{"compound": "Sc8C5H3", "space_group": "P-4m2", "method": "DFT-PBEsol", "bulk modulus B [GPa]": 128}
{"compound": "Sr4Zn2Ta2O11", "space_group": "Cm", "method": "DFT-r2SCAN", "cell volume per atom [Å^3/atom]": 13.5}
{"compound": "Ba38O39", "space_group": "I4/m", "method": "DFT-r2SCAN", "bulk modulus B [GPa]": 70}
{"compound": "Cu3B2O6", "space_group": "P-1", "method": "r2SCAN+U+rVV10", "ΔEf [eV atom⁻¹]": -1.61}
{"compound": "Hg2CdZnTe4", "space_group": "I-4", "method": "r2SCAN+rVV10", "ΔEf [eV atom⁻¹]": -0.34}
{"compound": "Sr2ZnGe2OSe6", "space_group": "P-421m", "system": "(100) surface", "method": "r2SCAN+rVV10", "surface energy per unit area [J/m²]": 0.63}
{"compound": "nickel orthovanadate", "space_group": "Pmna", "method": "r2SCAN+U", "ΔEf [eV atom⁻¹]": -1.88}
{"compound": "WIr8Pb", "space_group": "I4/mmm", "method": "DFT-r2SCAN", "ΔEf [eV atom⁻¹]": -0.08}